Computed values

Crystal & Space group & System & Theory & Result \\
\hline
La$_3$Ag$_4$SbO$_4$S$_4$ & I4mm & - & r²SCAN & density ρ 6.576 g/cm^3; average distance from each atom to its closest neighbor 2.450 Å; lattice parameter along the a axis 5.667 Å; unit-cell parameter c 18.27 Å; La-site bond length averaged over the 4 nearest neighbours 2.423 Å \\
AlKSe$_2$ & I$\bar{4}$2d & - & HSE & density ρ 3.199 g/cm^3; average distance from each atom to its closest neighbor 2.612 Å; lattice parameter along the a axis 7.190 Å; unit-cell parameter c 8.997 Å; Al-site bond length averaged over the 4 nearest neighbours 2.394 Å \\
CdClI & Cm & Cm order with 50% unlike pairs & r²SCAN+D3(BJ) & density ρ 5.024 g/cm^3; average distance from each atom to its closest neighbor 2.793 Å \\
CdMg$_4$S$_4$Te & I4/m & - & r²SCAN & density ρ 3.884 g/cm^3; average distance from each atom to its closest neighbor 2.566 Å; lattice parameter along the a axis 8.557 Å; unit-cell parameter c 5.436 Å; Mg-site bond length averaged over the 6 nearest neighbours 2.697 Å \\